Calculated properties

According to BEEF-vdW, Na$_{6}$Nb$_{3}$SbO$_{4}$(PO$_{4}$)$_{6}$ in No. 1 has a density of 3.33 g/cm³.

According to r²SCAN, K3AlSb2O6 in P-3m1 has a density of 4.15 g/cm³ and a cohesive energy of 4.28 eV/atom.

At the vdW-DF3-opt2 level, Cs5Ag3Cl4 in P-3m1 shows a density of 4.14 g/cm³, an energy above competing phases of 34 meV/atom and a states at Fermi level of 0.13 per eV per atom.

According to r²SCAN, BaMnGe in No. 129 has a density of 5.45 g/cm³, an energy above competing phases of -52 meV/atom, a cohesive energy of 3.59 eV/atom and a states at Fermi level of 0.10 per eV per atom.

According to r²SCAN, CaThF6 in I213 has a density of 5.58 g/cm³, an energy above competing phases of 63 meV/atom and a cohesive energy of 5.96 eV/atom.

According to GGA-PBEsol, PdOsSb$_{2}$Se$_{2}$ in No. 4 has a density of 9.57 g/cm³ and a states at Fermi level of 0.04 per eV per atom.

According to r²SCAN, CaHfBi in No. 129 has a density of 8.66 g/cm³, an energy above competing phases of 75 meV/atom, a cohesive energy of 4.16 eV/atom and a states at Fermi level of 0.29 per eV per atom.

According to r²SCAN, Li$_{6}$Co$_{7}$Al$_{16}$ in No. 225 has a density of 3.65 g/cm³, an energy above competing phases of 25 meV/atom, a cohesive energy of 3.79 eV/atom and a states at Fermi level of 0.40 per eV per atom.

At the r²SCAN level, SrHg$_{2}$Ge$_{2}$ in No. 139 shows a density of 8.56 g/cm³, an energy above competing phases of 83 meV/atom, a cohesive energy of 2.38 eV/atom and a states at Fermi level of 0.17 per eV per atom.

At the r²SCAN level, potassium isocyanate (KOCN) in No. 57 shows a density of 2.10 g/cm³ and a cohesive energy of 5.11 eV/atom.

When B5H9 (I4mm) is measured, the density is 0.76 g/cm³ (tetragonal, single crystal). According to r²SCAN+rVV10, nido-pentaborane (B$_{5}$H$_{9}$) in No. 107 has a density of 0.82 g/cm³, an energy above competing phases of 32 meV/atom and a cohesive energy of 3.80 eV/atom.

According to r²SCAN+rVV10, Na4SnW3O12 in Cc has a density of 5.30 g/cm³, an energy above competing phases of 78 meV/atom and a cohesive energy of 5.57 eV/atom.

According to r²SCAN, K2Zr2CBi2 in I4/mmm has a density of 5.84 g/cm³, an energy above competing phases of 121 meV/atom, a cohesive energy of 4.14 eV/atom and a states at Fermi level of 0.22 per eV per atom.

As measured, (H3O)NO3 (orthorhombic, Pna21) has a density of 1.816 g/cm³ (single crystal, 85 K, measured density). At the r²SCAN+D4 level, hydronium nitrate ((H$_{3}$O)NO$_{3}$) in No. 146 shows a density of 1.85 g/cm³ and an energy above competing phases of 9 meV/atom.

At the r²SCAN level, SrPtZn in Pnma shows a density of 8.86 g/cm³, an energy above competing phases of 6 meV/atom, a cohesive energy of 3.75 eV/atom and a states at Fermi level of 0.30 per eV per atom.

According to r²SCAN, YRu$_{4}$P$_{12}$ in No. 204 has a density of 5.50 g/cm³, an energy above competing phases of 50 meV/atom, a cohesive energy of 4.83 eV/atom and a states at Fermi level of 0.24 per eV per atom.

At the r²SCAN+rVV10 level, Tl$_{2}$CdGeTe$_{4}$ in No. 121 shows a density of 7.24 g/cm³, an energy above competing phases of -14 meV/atom and a cohesive energy of 2.84 eV/atom.

At the r²SCAN+rVV10 level, Y$_{2}$Zn$_{3}$Si in No. 191 shows a density of 5.70 g/cm³, an energy above competing phases of 22 meV/atom, a cohesive energy of 3.66 eV/atom and a states at Fermi level of 0.52 per eV per atom.

Experimentally, RhTe2 (P-3m1) has a density of 8.26 g/cm³ (X-ray density). At the r²SCAN+rVV10 level, 1T-rhodium ditelluride in No. 164 shows a density of 8.26 g/cm³, an energy above competing phases of 37 meV/atom, a cohesive energy of 4.05 eV/atom and a states at Fermi level of 0.53 per eV per atom.

According to r²SCAN+rVV10, rubidium difluoroiodate (RbIO$_{2}$F$_{2}$) in No. 4 has a density of 4.35 g/cm³ and a cohesive energy of 3.22 eV/atom.

Experimentally, NaSbTe2 (cubic, Fm-3m) has a density of 5.24 g/cm³ (calculated from lattice parameters; quenched, metastable). At the r²SCAN+rVV10 level, NaSbTe$_{2}$ in No. 166 shows a density of 5.33 g/cm³, an energy above competing phases of -31 meV/atom and a cohesive energy of 2.75 eV/atom.

According to r²SCAN+rVV10, K$_{3}$AuS$_{2}$ in No. 167 has a density of 3.40 g/cm³ and a cohesive energy of 3.23 eV/atom.

At the r²SCAN+rVV10 level, hexagonal antiperovskite Ba$_{3}$BiN shows a density of 6.30 g/cm³ and a cohesive energy of 3.89 eV/atom.

According to r²SCAN, Na$_{2}$ZnS$_{2}$ in No. 72 has a density of 2.79 g/cm³, an energy above competing phases of 10 meV/atom and a cohesive energy of 3.08 eV/atom.

According to r²SCAN, Tl$_{3}$Pb in No. 221 has a density of 11.30 g/cm³, an energy above competing phases of 10 meV/atom, a cohesive energy of 2.26 eV/atom and a states at Fermi level of 0.33 per eV per atom.

At the r²SCAN level, Ba$_{2}$TaNb$_{4}$O$_{9}$ in No. 123 shows a density of 7.54 g/cm³, an energy above competing phases of -8 meV/atom, a cohesive energy of 6.80 eV/atom and a states at Fermi level of 0.14 per eV per atom.

Experiment gives PtO2 (phase not stated) a density of 10200 kg/m³ (298 K). At the r²SCAN level, platinum(IV) oxide (PtO$_{2}$) in No. 12 shows a density of 10.75 g/cm³, an energy above competing phases of 38 meV/atom and a cohesive energy of 4.37 eV/atom.

At the GGA-PBE level, Sc3Zr2Bi3 in P63/mcm shows a density of 8.01 g/cm³, an energy above competing phases of -13 meV/atom, a cohesive energy of 4.57 eV/atom and a states at Fermi level of 0.57 per eV per atom.

According to r²SCAN, Rh$_{6}$Cu$_{3}$Al$_{46}$ in No. 79 has a density of 3.82 g/cm³, a cohesive energy of 4.07 eV/atom and a states at Fermi level of 0.264 per eV per atom.

At the r²SCAN level, CsNbPt in No. 129 shows a density of 6.94 g/cm³, an energy above competing phases of 433 meV/atom, a cohesive energy of 4.31 eV/atom and a states at Fermi level of 0.71 per eV per atom.

According to r²SCAN, Re$_{8}$RuAl$_{2}$Si$_{3}$ in No. 123 has a density of 15.08 g/cm³, an energy above competing phases of 23 meV/atom and a states at Fermi level of 0.23 per eV per atom.

According to GGA-PBEsol, LiMgIr in No. 194 has a density of 8.70 g/cm³ and a states at Fermi level of 0.70 per eV per atom.